Calculated properties

A surface Ge atom (bonded to 3 Ge, and to Cl of the adsorbate; 0.5 Å below the adsorbate-free surface's top heavy atom) beside reacted SiH2Cl2 (split into ClH2Si (on Ge) and Cl (on Ge)) on clean Ge(100)-p(2×2) with buckled dimers (coverage 0.78 per nm²) was studied in PBEsol ΔSCF on r²SCAN+rVV10 geometries (remark: its lab check passed, but had no case like this; a 3p hole stands in for the 3d one; other products may be lower), where its Ge 3d5/2 XPS binding energy referred to the vacuum level of the surface before adsorption and calibrated to a single measured peak equals 34.27 eV and its XPS chemical shift of Ge 3d5/2 from the substrate component equals 0.44 eV.